Simulation summary

r²SCAN+rVV10 on r²SCAN geometries gives an extra Mo atom in amorphous Zr2Al2O7 (charge +6, Fermi level at mid-gap, mean over cells' lowest sites) (remark: not checked against measurements; a learned potential made the glass) a solution energy (against bulk Mo) of 3.25 eV and a solution energy (against a free Mo atom) of -2.74 eV.

r²SCAN+rVV10 on rescaled r²SCAN geometries predicts that F trapped at a vacancy of C in Ta2C (space group P-3m1) (F next to 6 Ta, including the vacancy's formation, F taken from HF with release of H2, removed C referred to the pure element) (remark: not checked against measurements) has a solution energy (without zero-point energy) of 4.34 eV and a solution energy (with zero-point energy from r2SCAN) of 4.27 eV.

RPBE on r²SCAN geometries predicts that Sc incorporated on the Ti sublattice in Ti₂N (space group P4₂/mnm, no. 136) (rich limits set by the pure elements or spontaneous vacancies, ignoring other compounds) (remark: not checked against measurements) has a solution energy (Ti-rich, Sc from bulk Sc) of 0.45 eV and a solution energy (N-rich, Sc from bulk Sc) of -1.32 eV.

PBEsol on rescaled r²SCAN geometries predicts that Br bound to the Ta vacancy in Ta₂N (space group P3̄1m, no. 162) (Br next to 7 Ta and 4 N, including the vacancy's formation, Br taken from HBr with release of H2, removed Ta referred to the pure element) (remark: not checked against measurements) has a solution energy (without zero-point energy) of 4.64 eV and a solution energy (with zero-point energy from r2SCAN) of 4.65 eV.

r²SCAN+rVV10 on rescaled r²SCAN geometries gives interstitial F in RuO2 (space group P42/mnm) (most stable site, F taken from HF with release of H2) (remark: not checked against measurements; run without spin, though r2SCAN would give the crystal moments) a solution energy (without zero-point energy) of 4.37 eV and a solution energy (with zero-point energy from r2SCAN) of 4.33 eV.

RPBE on r²SCAN geometries predicts that the Ge interstitial in W₂C (space group P3̄1m, no. 162) (remark: not checked against measurements) has a solution energy (against bulk Ge) of 5.23 eV.

r²SCAN+rVV10 on rescaled r²SCAN geometries gives Ar bound to the Si vacancy in RhSi (space group Pnma, no. 62) (Ar next to 6 Rh and 4 Si, including the vacancy's formation, Ar taken from Ar gas, removed Si referred to the pure element) (remark: not checked against measurements) a solution energy (without zero-point energy) of 7.45 eV and a solution energy (with zero-point energy from r2SCAN) of 7.50 eV.

optB86b-vdW on r²SCAN geometries gives Be incorporated on the Si sublattice in IrSi (space group Pnma, no. 62) (remark: not checked against measurements) a solution energy (against bulk Be and bulk Si) of 1.14 eV.

PBEsol on r²SCAN geometries predicts that La incorporated on the Nb sublattice in NbSi₂ (space group P6₂22, no. 180) (rich limits set by the pure elements or spontaneous vacancies, ignoring other compounds) (remark: not checked against measurements) has a solution energy (Nb-rich, La from bulk La) of 4.11 eV and a solution energy (Si-rich, La from bulk La) of 2.13 eV.

DD-PBE0 on r²SCAN geometries gives one excess Ru atom in hydrogenated a-SiCN at 21 at.% H (charge +3, Fermi level at mid-gap, mean over cells' lowest sites) (remark: not checked against measurements; the glass is a bond-switching model; charge or spin leaves the guest in some cells; the guest binds to a flaw of the glass in some cells; the glass settled further in some cells) a solution energy (against a free Ru atom) of 0.20 eV.

RPBE on r²SCAN geometries predicts that substitutional Rh in Ag (space group Fm3̄m, no. 225) (remark: not checked against measurements) has a solution energy (against bulk Rh) of 0.58 eV.

optB86b-vdW on r²SCAN geometries gives vanadium incorporated on the Al sublattice in NiAl (space group Pm3̄m, no. 221) (remark: not checked against measurements) a solution energy (against bulk V and bulk Al) of 1.28 eV.

PBEsol on r²SCAN geometries predicts that Sc incorporated on the Ti sublattice in TiB₂ (space group P6/mmm, no. 191) (rich limits set by the pure elements or spontaneous vacancies, ignoring other compounds) (remark: not checked against measurements; may not be converged with the cell's size) has a solution energy (Ti-rich, Sc from bulk Sc) of 0.65 eV and a solution energy (B-rich, Sc from bulk Sc) of -2.74 eV.

r²SCAN predicts that interstitially incorporated Rh in amorphous Zn₂SiO₄ (charge +3, Fermi level at mid-gap, mean over cells' lowest sites) (remark: not checked against measurements; a learned potential made the glass) has a solution energy (against bulk Rh) of 2.32 eV and a solution energy (against a free Rh atom) of -3.09 eV.

RPBE on r²SCAN geometries predicts that Pt incorporated on the C sublattice in WC (space group P6̄m2, no. 187) (rich limits set by the pure elements or spontaneous vacancies, ignoring other compounds) (remark: not checked against measurements) has a solution energy (W-rich, Pt from bulk Pt) of 7.52 eV and a solution energy (C-rich, Pt from bulk Pt) of 7.93 eV.

PBEsol on r²SCAN geometries predicts that the Li interstitial in RuSi (space group Pm3̄m, no. 221) (remark: not checked against measurements; it pushes an atom of Si off its site) has a solution energy (against bulk Li) of 5.24 eV.

r²SCAN gives interstitially incorporated Hf in amorphous Ti₃₈B₂₅N₃₇ (relaxed from the largest voids, mean over sites) (remark: not checked against measurements; a learned potential made the glass) a solution energy (against bulk Hf) of -1.27 eV.

PBEsol on r²SCAN geometries predicts that the Cr interstitial in Nb₂N (space group P3̄1m, no. 162) (remark: not checked against measurements; it pushes an atom of N off its site) has a solution energy (against bulk Cr) of 5.35 eV.

r²SCAN gives the Ge interstitial in TiTaN₂ (space group I4₁/amd, no. 141) (an ordered alloy) (remark: not checked against measurements; it pushes an atom of N off its site) a solution energy (against bulk Ge) of 8.97 eV.

RPBE on r²SCAN geometries predicts that Mn incorporated on the Nb sublattice in NbAl₃ (space group I4/mmm, no. 139) (rich limits set by the pure elements or spontaneous vacancies, ignoring other compounds) (remark: not checked against measurements) has a solution energy (Nb-rich, Mn from bulk Mn) of 1.12 eV and a solution energy (Al-rich, Mn from bulk Mn) of -0.55 eV.

RPBE on r²SCAN geometries predicts that Fe incorporated on the C sublattice in TaC (space group Fm3̄m, no. 225) (rich limits set by the pure elements or spontaneous vacancies, ignoring other compounds) (remark: not checked against measurements) has a solution energy (Ta-rich, Fe from bulk Fe) of 3.46 eV and a solution energy (C-rich, Fe from bulk Fe) of 3.88 eV.

r²SCAN gives interstitial Ge in OH-containing a-SiO₂ at one OH group per six Si (charge 0, mean over cells' lowest sites) (remark: not checked against measurements; the glass is a bond-switching model) a solution energy (against bulk Ge) of 1.09 eV and a solution energy (against a free Ge atom) of -2.79 eV.

PBE0-D3(BJ) on r²SCAN+rVV10 geometries predicts that one Ne atom in MgAl₂O₄ glass (at one cell's lowest site, centred 2.33 Å from the nearest atom of the undisturbed glass, closest contact Ne to O 2.49 Å) (remark: not checked against measurements; a learned potential made the glass) has a solution energy (from the free gas, negative if bound) of 0.65 eV.

PBEsol on rescaled r²SCAN geometries predicts that Br bound to the Al vacancy in TiAl (space group P4/mmm, no. 123) (Br next to 8 Ti and 4 Al, including the vacancy's formation, Br taken from HBr with release of H2, removed Al referred to the pure element) (remark: not checked against measurements; run without spin, though r2SCAN would give the crystal moments) has a solution energy (without zero-point energy) of 2.29 eV and a solution energy (with zero-point energy from r2SCAN) of 2.28 eV.

optB86b-vdW on r²SCAN geometries predicts that Y on Co's site in CoSi2 (space group Fm-3m) (remark: not checked against measurements) has a solution energy (against bulk Y and bulk Co) of 3.83 eV.

r²SCAN gives Ca incorporated on the Al sublattice in Mo₃Al (space group Pm3̄n, no. 223) (rich limits set by the pure elements or spontaneous vacancies, ignoring other compounds) (remark: not checked against measurements) a solution energy (Mo-rich, Ca from bulk Ca) of 3.89 eV and a solution energy (Al-rich, Ca from bulk Ca) of 4.91 eV.

optB86b-vdW on r²SCAN geometries gives the La interstitial in Ta₄N₅ (space group I4/m, no. 87) (remark: not checked against measurements; it pushes an atom of Ta off its site) a solution energy (against bulk La) of 2.38 eV.

r²SCAN predicts that Ni incorporated on the B sublattice in TaB₂ (space group P6/mmm, no. 191) (remark: not checked against measurements; the ideal crystal is unstable in this method) has a solution energy (against bulk Ni and bulk B) of -0.68 eV.

r²SCAN predicts that interstitially incorporated Ta in amorphous Ni₅₅W₄₅ (relaxed from the largest voids, mean over sites) (remark: not checked against measurements; a learned potential made the glass) has a solution energy (against bulk Ta) of -0.03 eV and a solution energy at the easiest hop's saddle (against bulk Ta) of 2.52 eV.

PBEsol on r²SCAN geometries predicts that interstitially incorporated Co in amorphous As₂Se₃ (charge +2, Fermi level at mid-gap, mean over cells' lowest sites) (remark: not checked against measurements; a learned potential made the glass; the guest binds to a flaw of the glass in some cells) has a solution energy (against bulk Co) of 0.92 eV and a solution energy (against a free Co atom) of -4.90 eV.

r²SCAN predicts that Mg incorporated on the Si sublattice in Ni₂Si (space group Pnma, no. 62) (rich limits set by the pure elements or spontaneous vacancies, ignoring other compounds) (remark: not checked against measurements) has a solution energy (Ni-rich, Mg from bulk Mg) of -0.43 eV and a solution energy (Si-rich, Mg from bulk Mg) of 1.15 eV.

PBEsol on r²SCAN geometries gives Cu on Rh's site in RhAl (space group Pm-3m) (rich limits set by the pure elements or spontaneous vacancies, ignoring other compounds) (remark: not checked against measurements) a solution energy (Rh-rich, Cu from bulk Cu) of 2.02 eV and a solution energy (Al-rich, Cu from bulk Cu) of 0.08 eV.